First-principles data

| formula | system | method | remark | result |
|---|---|---|---|---|
| atomic Ru overlayer on the Al-Ru co-terminated (110) face of RuAl | 1.01 nm² surface supercell | r2SCAN+rVV10//rev-vdW-DF2 | not checked against measurements; lies above a mixture of thinner and denser layers in rev-vdW-DF2; the energy of spin polarization is rev-vdW-DF2's; the slab's lower magnetic state isn't used | E_form per adsorbate (mean, 3.9 nm⁻², μ_Ru = bulk Ru) 1.17 eV |
| layer of Zr atoms on the Al-terminated (110) facet of D0₂₃-type ZrAl₃ | 1.47 nm² surface supercell | optB88-vdW//rev-vdW-DF2 | not checked against measurements; lies above a mixture of thinner and denser layers in rev-vdW-DF2 | E_form per adsorbate (mean, 2.7 nm⁻², μ_Zr = bulk Zr) 0.41 eV; E_form per adsorbate (mean, 4.1 nm⁻², μ_Zr = bulk Zr) 0.30 eV; E_form per adsorbate (mean, 5.4 nm⁻², μ_Zr = bulk Zr) 0.27 eV; E_form per adsorbate (mean, 6.8 nm⁻², μ_Zr = bulk Zr) 0.25 eV; E_form per adsorbate (mean, 8.2 nm⁻², μ_Zr = bulk Zr) 0.17 eV |
| CN-covered Al-terminated NiAl(100) | 1.0 nm² surface supercell | r2SCAN+rVV10//rev-vdW-DF2 | not checked against measurements; the surface itself rearranges; at best metastable in rev-vdW-DF2 | coverage-dependent average formation energy per adsorbate, θ = 10.0 nm⁻², relative to CH₄, NH₃ and H₂ in the gas phase 2.61 eV; coverage-dependent average formation energy per adsorbate, θ = 12.1 nm⁻², relative to CH₄, NH₃ and H₂ in the gas phase 2.96 eV |
| adlayer of acac on Al/Cu-terminated η2-CuAl(001) (axes b < c < a) | 1.48 nm² cell, acac: acetylacetonate | rev-vdW-DF2 | not checked against measurements | coverage-dependent average formation energy per adsorbate, θ = 0.7 nm⁻², relative to CH₄, H₂O and H₂ in the gas phase 2.95 eV; coverage-dependent average formation energy per adsorbate, θ = 1.4 nm⁻², relative to CH₄, H₂O and H₂ in the gas phase 2.95 eV; coverage-dependent average formation energy per adsorbate, θ = 2.0 nm⁻², relative to CH₄, H₂O and H₂ in the gas phase 2.97 eV; coverage-dependent average formation energy per adsorbate, θ = 2.7 nm⁻², relative to CH₄, H₂O and H₂ in the gas phase 3.00 eV; coverage-dependent average formation energy per adsorbate, θ = 3.4 nm⁻², relative to CH₄, H₂O and H₂ in the gas phase 3.20 eV; coverage-dependent average formation energy per adsorbate, θ = 4.1 nm⁻², relative to CH₄, H₂O and H₂ in the gas phase 3.60 eV |
| N(CH₃)₂-covered Al-terminated Ni₂Al₃(101̄1) | 1.21 nm² surface supercell | rev-vdW-DF2 | not checked against measurements; the surface itself rearranges; may be far too high, as forms that rebuild the surface were set aside | coverage-dependent average formation energy per adsorbate, θ = 6.6 nm⁻², relative to CH₄, NH₃ and H₂ in the gas phase 1.75 eV |
| (110) facet of CoSi₂, Co/Si-terminated, with adsorbed CH₃O | 1.21 nm² surface supercell | RPBE//rev-vdW-DF2 | not checked against measurements; the surface itself rearranges | coverage-dependent average formation energy per adsorbate, θ = 10.7 nm⁻², relative to CH₄, H₂O and H₂ in the gas phase 1.65 eV |